Calculated properties

* YSiB3O8 [P212121], window: 770 1250: DFT (LDA) (remark: with a line 99% as strong at 966 cm⁻¹) position of the strongest infrared absorption line in the range 770 to 1250 cm⁻¹ 793 cm-1
* ScPO4 [I41/a]: DFT-r2SCAN position of the strongest infrared absorption line in the range 770 to 1250 cm⁻¹ 975 cm-1, fraction of the full-spectrum IR intensity in the strongest line between 770 and 1250 cm⁻¹ 41 %, IR intensity of the strongest mode between 770 and 1250 cm⁻¹ 2560 km/mol per formula unit, total IR intensity per unit volume between 770 and 1250 cm⁻¹ 58.75 km/mol per Å³
* α-quartz-type BPO<sub>4</sub>: DFT-r2SCAN (remark: with a line 84% as strong at 906 cm⁻¹) position of the strongest infrared absorption line in the range 770 to 1250 cm⁻¹ 1066 cm-1
* CaB2O4 [I-4]: DFT-r2SCAN position of the strongest infrared absorption line in the range 770 to 1250 cm⁻¹ 847 cm-1, IR intensity of the strongest mode between 770 and 1250 cm⁻¹ 1787 km/mol per formula unit, total IR intensity per unit volume between 770 and 1250 cm⁻¹ 64.53 km/mol per Å³